clean Ru(0001), surface Ru atom (bonded to 9 Ru, and to C and Ga of the adsorbate; 0.1 Å above the adsorbate-free surface's top heavy atom; one of 3 alike) beside intact adsorbed GaEt3, coverage 0.99 per nm²
functional: RPBE ΔSCF on r2SCAN+rVV10 geometries
remark: its lab check passed, but had no case like this; at best metastable, as a reacted form is lower
E$_{B}$(Ru 3d5/2) (E$_{F}$ = 0, calibrated to one experimental line): 279.72 eV
ΔE$_{B}$(Ru 3d5/2) relative to the substrate line: -0.27 eV

pristine RuAl (110) facet, surface Ru atom (bonded to 6 Al and 4 Ru, and to Si and I of the adsorbate; 0.3 Å above the adsorbate-free surface's top heavy atom) beside reacted SiI4 (split into ISi (on Ru) and 3 × I (on Ru)), coverage 1.00 per nm²
functional: RPBE ΔSCF on r2SCAN+rVV10 geometries
remark: its lab check passed, but had no case like this; its calibration, in a metal, may not carry over; other products may be lower
E$_{B}$(Ru 3d5/2) (E$_{F}$ = 0, calibrated to one experimental line): 279.10 eV